Calculated properties

At the ωB97M-V/SMD//B3LYP-D4 level, the aqueous cleavage of the Si-Si bond of Si(OH)2-Si on an edge of a ten-atom cage cut from silicon and capped with H, as on a (100) face (a cluster model of silicon) by water (helped by NH3) (3 further explicit waters, etchant at 1 mol/L, associative path) (remark: this method missed its lab check) shows an E_elec(PC) rel. to isolated reactants of -133.2 kJ mol⁻¹.
At the ωB97M-V/SMD//B3LYP-D4 level, the cleavage of the Mo–O bond by H3PO4 in water for the MoO2(OH)-OMoO2OH cluster model of MoO3 (no additional explicit H2O molecules, 1 mol/L etchant, path in which the incoming group first binds to the metal) (remark: this method missed its lab check; includes the metal's uptake of water; the metal may hold too few waters; forms with a further bridge, which can be much lower, were left out) shows an E_elec(PC) rel. to isolated reactants of -44.6 kJ mol⁻¹.